## Cd8S4Se3Te (No. 6)
PET-OMAD-S (machine-learned potential) results
volume: 27.1 Å³/atom

## CuI (No. 156), atomically thin sheet, 1 layer
PBE+D3(BJ) results
ionization potential: 4.73 eV
lab value: CuI (F-43m): ionisation energy = 5.2 eV

## GaInO3 (No. 161)
GGA-PBE results
mean electronic relative permittivity: 4.935
long-wavelength refractive index (mean over directions): 2.221

## Al4N3P (No. 6), V_{Al}^× (site 1 of 4), under +1.5% of biaxial strain in the (001) plane (on the ordered crystal's own axes), 32-atom cell
LDA results
remark: doubtful: the moment doesn't fit the electron count, so bands are partly filled on this k-mesh
calculated widest gap near the Fermi level: 1.379 eV
calculated gap between filled and empty levels: 0.000 eV